Computed values

- ordered WSe1.5Te0.5, sheet, in-plane strain: -2%, biaxial: PBE (remark: doubtful) E_vac − E_CBM 3.69 eV